Computed values

Formula  Symmetry  Functional  Heat of formation [eV atom⁻¹]  lab value
AgCu2Se2  C2/c, #15  DFT-r2SCAN  -0.08  -
Hg3Tl  Pm-3m, #221  DFT-r2SCAN  -0.04  -
ordered SrMg0.75Zn0.25  P4/mmm, #123  DFT-r2SCAN  -0.07  -
Mn5Nb(PO4)6  P1, #1  r2SCAN+U  -2.43  -
Tb3CuGeSe7  P6_3, #173  DFT-r2SCAN  -1.50  -
Sc2ZrAlC  P4/mmm, #123  DFT-r2SCAN  -0.68  -
C12H12F4O8Zn  P-1, #2  r2SCAN+rVV10  -0.74  -
AgCdAlF6  P-31c, #163  DFT-r2SCAN  -2.77  -
C20H14F4I2N4O2  P-1, #2  r2SCAN+rVV10  -0.24  -
ThFeH6  R-3m, #166  DFT-r2SCAN  -0.42  -
Ni5Pd2Pt5  C2/m, #12  DFT-r2SCAN  -0.07  -
LaAg  Pnma, #62  DFT-r2SCAN  -0.27  -
InSnSb2  R-3m, #166  r2SCAN+rVV10  -0.04  -
PdSnTe  Pca2_1, #29  DFT-r2SCAN  -0.43  -
FeIn3Ti2O10  P21  r2SCAN+U  -2.40  -
ScTiPt2Cu2Al2  P-4m2, #115  DFT-r2SCAN  -0.82  -
monoclinic cesium hydrogen sulfate  -  DFT-r2SCAN  -1.68  formation enthalpy = -282.9 kcal/mol
RbAgZn2Cl6  C2/c, #15  r2SCAN+rVV10  -1.43  -
Tl2MgMnBr6  P21/c  r2SCAN+U+rVV10  -1.26  -
SrAuGe3  I4mm, #107  DFT-r2SCAN  -0.41  -
Nb12In3Sb  Pmmm  DFT-r2SCAN  -0.12  -
C18H15BrF3NO  P1, #1  r2SCAN+rVV10  -0.25  -
Rb3CuF7  P4/mbm, #127  DFT-r2SCAN  -2.33  -
RbLi2Au2Sb2  R-3m  r2SCAN+rVV10  -0.56  -